Calculated properties

With MACE-MPA-0 (machine-learned potential), we obtain for FeCoAl2As2 (R-3m) an elastic constant C44 of 55.33 GPa.
With PET-MAD-S 1.6 (machine-learned potential), we obtain for ordered Mg$_{0.5}$Hg$_{0.5}$S (#160) an elastic constant C44 of 15.01 GPa.
With PET-MAD-S 1.6+D3(BJ) (machine-learned potential), we obtain for AlBNAs (#187) an elastic constant C44 of 4.27 GPa and a Poisson's ratio (Hill average) of 0.270.
Calculations on Sr2AlFeO6 (P4/mmm) with PET-OMat-S (machine-learned potential) yield an elastic constant C44 of 84.77 GPa, a Poisson's ratio (Hill average) of 0.234, a longitudinal speed of sound in a polycrystal of 6.760 km/s, a transverse speed of sound in a polycrystal of 3.985 km/s and an elastic Debye temperature of 581.7 K.
With PET-OMat-S (machine-learned potential), we obtain for HfWCSi (#160) an elastic constant C44 of 18.07 GPa, a Poisson's ratio (Hill average) of 0.408, a longitudinal speed of sound in a polycrystal of 4.510 km/s, a transverse speed of sound in a polycrystal of 1.775 km/s and an elastic Debye temperature of 246.5 K.
With SevenNet-0+D3(BJ) (machine-learned potential), we obtain for InSbSTe$_2$ (#160) an elastic constant C44 of 4.24 GPa and a Poisson's ratio (Hill average) of 0.416.
Calculations on YScInN$_3$ (#156) with MACE-MPA-0 (machine-learned potential) yield an elastic constant C44 of 86.28 GPa, a Poisson's ratio (Hill average) of 0.243, a longitudinal speed of sound in a polycrystal of 6.856 km/s, a transverse speed of sound in a polycrystal of 3.994 km/s and an elastic Debye temperature of 560.2 K.
With MACE-MPA-0 (machine-learned potential), we obtain for Zn$_6$S$_5$Te (#156) an elastic constant C44 of 21.82 GPa, a Poisson's ratio (Hill average) of 0.313, a longitudinal speed of sound in a polycrystal of 4.688 km/s, a transverse speed of sound in a polycrystal of 2.445 km/s and an elastic Debye temperature of 292.4 K.
Calculations on PdPtSi (P-62m) with PET-OMat-S (machine-learned potential) yield an elastic constant C44 of 75.95 GPa, a Poisson's ratio (Hill average) of 0.374, a longitudinal speed of sound in a polycrystal of 4.568 km/s, a transverse speed of sound in a polycrystal of 2.051 km/s and an elastic Debye temperature of 280.9 K.
With PET-OMat-S (machine-learned potential), we obtain for V3S2 (R32) an elastic constant C44 of 65.99 GPa, a Poisson's ratio (Hill average) of 0.340, a longitudinal speed of sound in a polycrystal of 6.341 km/s, a transverse speed of sound in a polycrystal of 3.122 km/s and an elastic Debye temperature of 429.2 K.
With PET-OMat-S (machine-learned potential), we obtain for MnFePtNi (#99) an elastic constant C44 of 97.45 GPa, a Poisson's ratio (Hill average) of 0.316, a longitudinal speed of sound in a polycrystal of 4.914 km/s, a transverse speed of sound in a polycrystal of 2.547 km/s and an elastic Debye temperature of 359.7 K.
Calculations on AlBiFe2O6 (R3) with MACE-MPA-0 (machine-learned potential) yield an elastic constant C44 of 54.72 GPa.
With MACE-MPA-0 (machine-learned potential), we obtain for BaPbGe$_2$O$_6$ (#123) an elastic constant C44 of 131.2 GPa.
Calculations on In$_3$AsSb$_2$ (#119) with DFT-LDA (remark: doubtful) yield an elastic constant C44 of 28.83 GPa, a Poisson's ratio (Hill average) of 0.312, a Vickers hardness (empirical estimate) of 3.255 GPa, a longitudinal speed of sound in a polycrystal of 3.686 km/s, a transverse speed of sound in a polycrystal of 1.926 km/s and an elastic Debye temperature of 203.0 K.
Calculations on Mn$_2$HfSnO$_6$ (#146) with MACE-MPA-0 (machine-learned potential) yield an elastic constant C44 of 67.95 GPa, a Poisson's ratio (Hill average) of 0.327, a longitudinal speed of sound in a polycrystal of 6.293 km/s, a transverse speed of sound in a polycrystal of 3.194 km/s and an elastic Debye temperature of 457.9 K.
With PET-OMat-S (machine-learned potential), we obtain for V$_2$IrNiSi$_2$ (#160) an elastic constant C44 of 71.01 GPa, a Poisson's ratio (Hill average) of 0.306, a longitudinal speed of sound in a polycrystal of 6.047 km/s, a transverse speed of sound in a polycrystal of 3.199 km/s and an elastic Debye temperature of 433.6 K.
With DFT (PBE), we obtain for Al$_2$PN (#160) (remark: doubtful) an elastic constant C44 of 53.04 GPa, a Poisson's ratio (Hill average) of 0.316, a Vickers hardness (empirical estimate) of 7.033 GPa, a longitudinal speed of sound in a polycrystal of 8.023 km/s, a transverse speed of sound in a polycrystal of 4.163 km/s and an elastic Debye temperature of 559.0 K.
With PET-OMat-S (machine-learned potential), we obtain for SnSi$_5$Ge$_6$ (#156) an elastic constant C44 of 40.25 GPa.
With MACE-MPA-0 (machine-learned potential), we obtain for V$_2$SiN$_2$S$_2$ (#187) an elastic constant C44 of 50.56 GPa, a Poisson's ratio (Hill average) of 0.311, a longitudinal speed of sound in a polycrystal of 7.388 km/s, a transverse speed of sound in a polycrystal of 3.866 km/s and an elastic Debye temperature of 567.1 K.
With PET-OMat-S (machine-learned potential), we obtain for Mn6SSe4Te (P3m1) an elastic constant C44 of 7.07 GPa, a Poisson's ratio (Hill average) of 0.377, a longitudinal speed of sound in a polycrystal of 3.748 km/s, a transverse speed of sound in a polycrystal of 1.665 km/s and an elastic Debye temperature of 188.1 K.
Experimentally, LiNbO3 (R3c) has a C44 of 60 GPa (single crystal, constant field), a Poisson's ratio of 0.25, a longitudinal speed of sound of 6.6 km/s (single crystal), a transverse speed of sound of 3.57 km/s and a Debye temperature of 503 K (diffraction, niobium-rich crystal, X-ray Debye-Waller factor). With DFT (PBEsol), we obtain for ferroelectric lithium niobate (#161) an elastic constant C44 of 60.93 GPa, a Poisson's ratio (Hill average) of 0.258, a longitudinal speed of sound in a polycrystal of 6.622 km/s, a transverse speed of sound in a polycrystal of 3.780 km/s and an elastic Debye temperature of 571.1 K.
With DFT-LDA, we obtain for ordered Sn$_{0.5}$Ge$_{0.5}$Te$_2$ (#164) an elastic constant C44 of 16.03 GPa and a Poisson's ratio (Hill average) of 0.392.
Calculations on Cs$_2$SnGeI$_6$ (#83) with PET-OMAD-S (machine-learned potential) yield an elastic constant C44 of 6.09 GPa, a Poisson's ratio (Hill average) of 0.287, a longitudinal speed of sound in a polycrystal of 2.518 km/s, a transverse speed of sound in a polycrystal of 1.377 km/s and an elastic Debye temperature of 131.2 K.
In experiments on NbC (Fm-3m), the C44 is 150 GPa (rock salt, single crystal), the Poisson's ratio is 0.21 (fcc) and the Debye temperature is 637 K (NaCl type, 298 K, diffraction, X-ray Debye-Waller factors). Calculations on rock-salt NbC (Fm-3m) with DFT (PBEsol) yield an elastic constant C44 of 181.7 GPa, a Poisson's ratio (Hill average) of 0.219, a longitudinal speed of sound in a polycrystal of 8.837 km/s, a transverse speed of sound in a polycrystal of 5.300 km/s and an elastic Debye temperature of 784.8 K.